Calculated properties

## trigonal CdZrCl6 (No. 162)
r²SCAN+rVV10 results
conduction-band density-of-states effective mass: 9.4 m_0
conduction band effective density of states N_c at 300 K: 7.2e+20 cm⁻³
energy distance from the lowest conduction band to the next: 0.14 eV
valence-band hole effective mass: 3.0 m_0
m*_DOS,h: 4.8 m_0
effective density of states in the valence band at 300 K: 2.6e+20 cm⁻³

## orthorhombic CsRbHBr3 (No. 63)
r²SCAN+rVV10 results
conduction-band density-of-states effective mass: 0.41 m_0
conduction band effective density of states N_c at 300 K: 6.7e+18 cm⁻³
energy distance from the lowest conduction band to the next: 0.83 eV
valence-band hole effective mass: 4.4 m_0
m*_DOS,h: 7.8 m_0
effective density of states in the valence band at 300 K: 5.5e+20 cm⁻³

## rhombohedral RaRhF6 (No. 166)
r2SCAN meta-GGA results
conduction-band density-of-states effective mass: 8.3 m_0
conduction band effective density of states N_c at 300 K: 6e+20 cm⁻³
separation between the lowest conduction band and the next one of the same spin: 2.35 eV
separation between the spin-up and spin-down conduction band minima: 2.16 eV
valence-band hole effective mass: 8.6 m_0
m*_DOS,h: 5.4 m_0

## triclinic C16H26NiO2S4 (No. 2)
r²SCAN+rVV10 results
conduction-band density-of-states effective mass: 11 m_0
conduction band effective density of states N_c at 300 K: 8.9e+20 cm⁻³
energy distance from the lowest conduction band to the next: 0.16 eV
m*_DOS,h: 20 m_0
effective density of states in the valence band at 300 K: 2.2e+21 cm⁻³
energy separation between the two highest valence bands: 0.13 eV

## MnGaIO6 (P-31c)
r2SCAN meta-GGA results
conduction-band density-of-states effective mass: 0.43 m_0
conduction band effective density of states N_c at 300 K: 7.2e+18 cm⁻³
separation between the lowest conduction band and the next one of the same spin: 0.91 eV
valence-band hole effective mass: 20 m_0
m*_DOS,h: 24 m_0
effective density of states in the valence band at 300 K: 2.9e+21 cm⁻³

## rhombohedral CsMn(NO2)3 (No. 146)
r²SCAN+U results
conduction-band density-of-states effective mass: 21 m_0
conduction band effective density of states N_c at 300 K: 2.4e+21 cm⁻³
separation between the lowest conduction band and the next one of the same spin: 0.01 eV
valence-band hole effective mass: 7.2 m_0
m*_DOS,h: 7.8 m_0
effective density of states in the valence band at 300 K: 5.5e+20 cm⁻³

## tetragonal BaPr2In2O7 (No. 136)
r2SCAN meta-GGA results
conduction-band density-of-states effective mass: 0.38 m_0
conduction band effective density of states N_c at 300 K: 5.9e+18 cm⁻³
energy distance from the lowest conduction band to the next: 0.18 eV
valence-band hole effective mass: 0.99 m_0
m*_DOS,h: 2.6 m_0
effective density of states in the valence band at 300 K: 1e+20 cm⁻³

## rhombohedral La2CoPdO6 (No. 148)
r²SCAN+U results
conduction-band density-of-states effective mass: 6.3 m_0
conduction band effective density of states N_c at 300 K: 3.9e+20 cm⁻³
separation between the lowest conduction band and the next one of the same spin: 0.11 eV
valence-band hole effective mass: 1.8 m_0
m*_DOS,h: 2.1 m_0
effective density of states in the valence band at 300 K: 7.4e+19 cm⁻³

## monoclinic BaCuTaS4 (No. 11)
r²SCAN+rVV10 results
conduction-band density-of-states effective mass: 1.7 m_0
conduction band effective density of states N_c at 300 K: 5.5e+19 cm⁻³
energy distance from the lowest conduction band to the next: 0.24 eV
valence-band hole effective mass: 1.2 m_0
m*_DOS,h: 1.7 m_0
effective density of states in the valence band at 300 K: 5.3e+19 cm⁻³

## cubic K6CdBr8 (No. 225)
r²SCAN+rVV10 results
conduction-band density-of-states effective mass: 0.51 m_0
conduction band effective density of states N_c at 300 K: 9.1e+18 cm⁻³
energy distance from the lowest conduction band to the next: 1.80 eV
valence-band hole effective mass: 7.9 m_0
m*_DOS,h: 12 m_0
effective density of states in the valence band at 300 K: 1.1e+21 cm⁻³

## NpHCl2 (P63/mmc)
r²SCAN+rVV10 results
conduction-band density-of-states effective mass: 15 m_0
conduction band effective density of states N_c at 300 K: 1.5e+21 cm⁻³
separation between the lowest conduction band and the next one of the same spin: 0.00 eV
valence-band hole effective mass: 14 m_0
m_h* (∥ layers): 9.3 m_0
m*_DOS,h: 18 m_0

## triclinic SrWON2 (No. 1)
r2SCAN meta-GGA results
conduction-band density-of-states effective mass: 1.4 m_0
conduction band effective density of states N_c at 300 K: 4.3e+19 cm⁻³
energy distance from the lowest conduction band to the next: 0.61 eV
valence-band hole effective mass: 1.1 m_0
m*_DOS,h: 2.4 m_0
effective density of states in the valence band at 300 K: 9.3e+19 cm⁻³

## Gd2Ge2O7 (P-1)
r2SCAN meta-GGA results
conduction-band density-of-states effective mass: 0.41 m_0
conduction band effective density of states N_c at 300 K: 6.6e+18 cm⁻³
separation between the lowest conduction band and the next one of the same spin: 0.26 eV
separation between the spin-up and spin-down conduction band minima: 0.02 eV
valence-band hole effective mass: 11 m_0
m*_DOS,h: 5.1 m_0

## triclinic KCdCo2Cl8 (No. 2)
r²SCAN+U+rVV10 results
conduction-band density-of-states effective mass: 7.7 m_0
conduction band effective density of states N_c at 300 K: 5.4e+20 cm⁻³
separation between the lowest conduction band and the next one of the same spin: 2.58 eV
valence-band hole effective mass: 16 m_0
m*_DOS,h: 10 m_0
effective density of states in the valence band at 300 K: 8e+20 cm⁻³

## Cs2AgNbS4 (Fddd)
r²SCAN+rVV10 results
conduction-band density-of-states effective mass: 1.9 m_0
conduction band effective density of states N_c at 300 K: 6.5e+19 cm⁻³
energy distance from the lowest conduction band to the next: 0.05 eV
valence-band hole effective mass: 1.7 m_0
m*_DOS,h: 2.9 m_0
effective density of states in the valence band at 300 K: 1.2e+20 cm⁻³

## orthorhombic Be2AmSi2O7 (No. 31)
r2SCAN meta-GGA results
conduction-band density-of-states effective mass: 0.27 m_0
conduction band effective density of states N_c at 300 K: 3.5e+18 cm⁻³
separation between the lowest conduction band and the next one of the same spin: 1.19 eV
separation between the spin-up and spin-down conduction band minima: 0.50 eV
m*_DOS,h: 43 m_0
effective density of states in the valence band at 300 K: 7e+21 cm⁻³

## monoclinic K2Ni2TeO6 (No. 12)
r²SCAN+U results
conduction-band density-of-states effective mass: 0.51 m_0
conduction band effective density of states N_c at 300 K: 9.1e+18 cm⁻³
separation between the lowest conduction band and the next one of the same spin: 0.98 eV
valence-band hole effective mass: 13 m_0
m*_DOS,h: 14 m_0
effective density of states in the valence band at 300 K: 1.3e+21 cm⁻³

## rhombohedral CeMo3(BO3)4 (No. 155)
r²SCAN+U results
conduction-band density-of-states effective mass: 29 m_0
conduction band effective density of states N_c at 300 K: 3.9e+21 cm⁻³
separation between the lowest conduction band and the next one of the same spin: 0.01 eV
m*_DOS,h: 27 m_0
effective density of states in the valence band at 300 K: 3.5e+21 cm⁻³
VB1–VB2 splitting in the spin channel of the VBM: 0.78 eV

## monoclinic Na5Li3Ti2S8 (No. 15)
r2SCAN meta-GGA results
conduction-band density-of-states effective mass: 2.5 m_0
conduction band effective density of states N_c at 300 K: 9.8e+19 cm⁻³
energy distance from the lowest conduction band to the next: 0.04 eV
valence-band hole effective mass: 3.1 m_0
m*_DOS,h: 3.3 m_0
effective density of states in the valence band at 300 K: 1.5e+20 cm⁻³

## SrCoP2O7 (P21/c)
r²SCAN+U results
conduction-band density-of-states effective mass: 24 m_0
conduction band effective density of states N_c at 300 K: 2.9e+21 cm⁻³
separation between the lowest conduction band and the next one of the same spin: 0.00 eV
valence-band hole effective mass: 25 m_0
m*_DOS,h: 12 m_0
effective density of states in the valence band at 300 K: 1.1e+21 cm⁻³

## Li2DyTmSe4 (P2/m)
r2SCAN meta-GGA results
conduction-band density-of-states effective mass: 0.93 m_0
conduction band effective density of states N_c at 300 K: 2.3e+19 cm⁻³
energy distance from the lowest conduction band to the next: 0.02 eV
valence-band hole effective mass: 0.77 m_0
m*_DOS,h: 2.2 m_0
effective density of states in the valence band at 300 K: 8.2e+19 cm⁻³

## monoclinic Na3CeU2Se6 (No. 12)
r²SCAN+rVV10 results
conduction-band density-of-states effective mass: 0.61 m_0
conduction band effective density of states N_c at 300 K: 1.2e+19 cm⁻³
separation between the lowest conduction band and the next one of the same spin: 0.32 eV
separation between the spin-up and spin-down conduction band minima: 0.44 eV
valence-band hole effective mass: 2.9 m_0
m*_DOS,h: 7.6 m_0

## tetragonal NaLa5S8 (No. 82)
r2SCAN meta-GGA results
conduction-band density-of-states effective mass: 0.81 m_0
conduction band effective density of states N_c at 300 K: 1.8e+19 cm⁻³
energy distance from the lowest conduction band to the next: 0.19 eV
valence-band hole effective mass: 1.4 m_0
m*_DOS,h: 4.9 m_0
effective density of states in the valence band at 300 K: 2.7e+20 cm⁻³

## Si19Te8 (R3c)
r2SCAN meta-GGA results
conduction-band density-of-states effective mass: 0.26 m_0
conduction band effective density of states N_c at 300 K: 3.3e+18 cm⁻³
energy distance from the lowest conduction band to the next: 0.21 eV
valence-band hole effective mass: 1.2 m_0
m*_DOS,h: 3.1 m_0
effective density of states in the valence band at 300 K: 1.4e+20 cm⁻³